Computed values

Task: estimate the PBEsol result for antiperovskite Ca3OSn (+1.5% biaxial strain in the (110) plane) (remark: without LO-TO splitting).
Answer: top optical phonon 291 cm⁻¹

Q: What does r2SCAN+SOC give for tetragonal AlMo4Ti5 [P4/mmm]?
A: The energy of formation is -0.15 eV per atom.

Task: estimate the rev-vdW-DF2 result for orthorhombic ordered Si0.5Ge0.125Sn0.375 [Pmm2] (at 1 GPa).
Answer: volume 25.6 Å³ per atom

Q: What does r2SCAN give for trigonal ClF2Li3 [P-3m1]?
A: The volume is 10.7 Å³ per atom.

Q: What does PBEsol give for tetragonal CoNi2Pd [P4/mmm]?
A: The lowest optical phonon at the zone centre (negative if imaginary) is 155.9 cm⁻¹.

Q: What does r2SCAN give for tetragonal FH3K4 [I4/mmm]?
A: The lattice constant a is 5.539 Å, the lattice constant c is 11.13 Å, the density is 1.735 g/cm³, the mean distance to the nearest neighbour is 2.728 Å, the shortest distance from H to its first shell of neighbours is 2.770 Å and the longest distance from H to its first shell of neighbours is 2.909 Å.

Q: What does GFN1-xTB (tight binding) give for rhombohedral ordered Ge0.625Si0.375 [R3m]?
A: The lowest optical phonon at the zone centre (negative if imaginary) is 48.58 cm⁻¹.

Q: What does PET-MAD-S 1.6 (machine-learned potential) give for orthorhombic AuBa6Bi3Cu2 [Immm]?
A: The energy of formation is -0.76 eV per atom.